First-principles data

zinc blende ZnO with Ca on 4.17% of the cation sites, stress-free, one quasi-random Zn46Ca2O48 cell by r²SCAN (remark: not checked against measurements) → cell parameter a 4.577 angstrom
anatase cell of 16 TiO2 units with barium replacing 1 of the titanium atoms and 2 H in the interstices, energetically preferred among sampled configurations, mechanically free, C2 structure, axes a ≤ b of the anatase parent cell by GGA-PBEsol (remark: not checked against measurements) → lattice parameter along the a axis 3.756 angstrom, lattice constant b 3.756 angstrom, unit cell parameter c 10.233 angstrom, formula unit volume Vfu 36.10 Å^3, largest departure of a unit-cell angle from 90° 0.1 deg
polar Pca2₁ phase of HfO2 with 3.12 cat.% Gd and 3.12 cat.% Ta, no applied stress, one SQS realization with cell contents Hf30GdTaO64 by HSE (remark: not checked against measurements) → cell parameter a 5.254 angstrom, b 5.043 angstrom, c lattice parameter 5.070 angstrom
CaCu5 (space group No. 191) by r²SCAN → unit-cell edge length a 5.0483 angstrom, unit-cell parameter c 4.0021 angstrom; vs experiment: a = 5.1, c = 4.1 Å (CaCu5 type)
Ni2Zn3Ge (space group No. 227) by r²SCAN → unit-cell edge length a 10.754 angstrom; vs experiment: a = 10.881 Å (Ni2SiZn3 type, X-ray diffraction)
rutile-phase TiO2 containing 4 Al in place of Ti and 2 vacant O sites per 16 formula units, most favorable arrangement found, cell and ions relaxed, space group C2/m, axes referred to ideal rutile, a ≤ b by GGA-PBEsol (remark: not checked against measurements) → lattice parameter along the a axis 4.561 angstrom, lattice constant b 4.579 angstrom, unit cell parameter c 2.923 angstrom, formula unit volume Vfu 30.49 Å^3, largest departure of a unit-cell angle from 90° 3.0 deg
anatase-type TiO2 with Ti-site co-doping by 2 Ga and 2 Sb per 8 formula units, energetically preferred among sampled configurations, mechanically free, P2 structure, axes a ≤ b of the anatase parent cell by GGA-PBEsol (remark: not checked against measurements) → lattice parameter along the a axis 3.824 angstrom, lattice constant b 3.824 angstrom, unit cell parameter c 9.730 angstrom, formula unit volume Vfu 35.56 Å^3, largest departure of a unit-cell angle from 90° 0.3 deg
wurtzite AlN doped with 8.33% Lu on the cation sites, (0001) thin film under 0% biaxial strain, one quasirandom Al44Lu4N48 supercell by r²SCAN (remark: not checked against measurements) → cell parameter a 3.160 angstrom, c lattice parameter 5.017 angstrom
(La, Al) co-substituted perovskite SrTiO3 (1 La on Sr sites and 1 Al on Ti sites per 4 formula units), most stable configuration found, (110)-oriented film, 0% epitaxial strain, P1 symmetry, pseudocubic a ≤ b by LDA (remark: not checked against measurements; for one orientation of the dopants) → lattice parameter along the a axis 3.819 angstrom, lattice constant b 3.825 angstrom, unit cell parameter c 3.825 angstrom, formula unit volume Vfu 55.87 Å^3, average M–X–M angle between connected octahedra 169.6 deg, largest departure of a unit-cell angle from 90° 0.1 deg
polar orthorhombic (Pca21) ZrO2 with Te on 3.12% of the cation sites, no applied stress, one SQS realization with cell contents Zr31TeO64 by HSE (remark: not checked against measurements) → cell parameter a 5.280 angstrom, b 5.065 angstrom, c lattice parameter 5.089 angstrom
wurtzite AlN with Ca on 25% of the cation sites and Hf on 25% of the cation sites, stress-free, one quasi-random Al24Ca12Hf12N48 cell by r²SCAN (remark: not checked against measurements) → cell parameter a 3.417 angstrom, c lattice parameter 5.172 angstrom
(111) superlattice composed of the perovskites SrTiO3 and SrZrO3, 1/3 cation-plane sequence, zero-stress P21/c structure, pseudocubic axis convention a ≤ b ≤ c by r2SCAN+rVV10 (remark: not checked against measurements) → lattice parameter along the a axis 4.044 angstrom, lattice constant b 4.055 angstrom, unit cell parameter c 4.055 angstrom, formula unit volume Vfu 66.50 Å^3, average M–X–M angle between connected octahedra 158.9 deg, largest departure of a unit-cell angle from 90° 0.1 deg
SrHfO3 perovskite with 2 Ta on Hf sites and 1 strontium vacancy per 8 f.u., most stable configuration found, fully relaxed, P1 symmetry, pseudocubic a ≤ b ≤ c by LDA (remark: not checked against measurements) → lattice parameter along the a axis 4.001 angstrom, lattice constant b 4.008 angstrom, unit cell parameter c 4.023 angstrom, formula unit volume Vfu 64.52 Å^3, average M–X–M angle between connected octahedra 159.0 deg, largest departure of a unit-cell angle from 90° 0.2 deg
Al-doped rutile TiO2 with 2 Al replacing Ti and 1 O vacancy per 8 formula units, (110) layer lattice-matched by strain to IrO2, lowest in energy of the arrangements tried, Cm space group, parent rutile cell axes with a ≤ b by LDA (remark: not checked against measurements) → lattice parameter along the a axis 4.415 angstrom, lattice constant b 4.415 angstrom, unit cell parameter c 3.140 angstrom, formula unit volume Vfu 30.59 Å^3, largest departure of a unit-cell angle from 90° 1.0 deg
zinc blende Ga0.75Sc0.25N with Al on 25% of the cation sites, stress-free, one quasi-random Ga24Sc12Al12N48 cell by GGA-PBEsol → cell parameter a 4.554 angstrom
magnesium- and zirconium-codoped wurtzite GaN, with 8.33% and 8.33% of cation sites occupied, respectively, (0001) thin film under +2% biaxial strain, one quasirandom Ga40Mg4Zr4N48 supercell by LDA (remark: not checked against measurements) → cell parameter a 3.271 angstrom, c lattice parameter 5.085 angstrom
layered hexagonal AlN alloyed with Mg and Hf (12.5% and 12.5% of the cation sublattice, respectively), flat layers imposed, no applied stress, one SQS realization with cell contents Al36Mg6Hf6N48 by r²SCAN (remark: not checked against measurements) → cell parameter a 3.383 angstrom, c lattice parameter 4.260 angstrom
layered hexagonal phase of GaN with an yttrium cation fraction of 16.7%, constrained to stay flat, in-plane cell vectors of the wurtzite phase's (0001) plane scaled by +2% biaxial strain, one special quasi-random Ga40Y8N48 cell by r²SCAN (remark: not checked against measurements) → cell parameter a 3.358 angstrom, c lattice parameter 4.958 angstrom
polar Pca2₁ phase of ZrO2 with 3.12 cat.% La and 3.12 cat.% Nb, no applied stress, one SQS realization with cell contents Zr30LaNbO64 by GGA-PBEsol (remark: not checked against measurements) → cell parameter a 5.269 angstrom, b 5.067 angstrom, c lattice parameter 5.087 angstrom
layered hexagonal phase of Al0.83Sc0.17N with a lutetium cation fraction of 4.17%, constrained to stay flat, no applied stress, one SQS realization with cell contents Al38Sc8Lu2N48 by LDA (remark: not checked against measurements) → cell parameter a 3.365 angstrom, c lattice parameter 4.212 angstrom
layered hexagonal phase of GaN with a scandium cation fraction of 12.5%, constrained to stay flat, no applied stress, one SQS realization with cell contents Ga42Sc6N48 by r²SCAN → cell parameter a 3.359 angstrom, c lattice parameter 4.667 angstrom
polar orthorhombic (Pca21) Hf0.5Zr0.5O2 with Ge on 6.25% of the cation sites, (111) thin film under -2% biaxial strain, one quasirandom Hf15Zr15Ge2O64 supercell by LDA (remark: not checked against measurements) → cell parameter a 5.174 angstrom, b 4.937 angstrom, c lattice parameter 4.968 angstrom
zinc- and hafnium-codoped wurtzite AlN, with 16.7% and 16.7% of cation sites occupied, respectively, (0001) thin film under -1% biaxial strain, one quasirandom Al32Zn8Hf8N48 supercell by LDA (remark: not checked against measurements) → cell parameter a 3.161 angstrom, c lattice parameter 5.058 angstrom
polar orthorhombic (Pca21) Hf0.5Zr0.5O2 with Ti on 6.25% of the cation sites, (111) thin film under +3% biaxial strain, one quasirandom Hf15Zr15Ti2O64 supercell by r2SCAN+rVV10 (remark: not checked against measurements) → cell parameter a 5.331 angstrom, b 5.084 angstrom, c lattice parameter 5.090 angstrom